Computed values

Sr<sub>2</sub>AgAl [P4/mmm] | MACE-MPA-0 (machine-learned potential) | lowest optical phonon frequency at Γ (imaginary shown as negative): 46.85 cm-1
AuNiO<sub>2</sub> [R-3m] | GAM | net spin moment: 0.24 μ_B/atom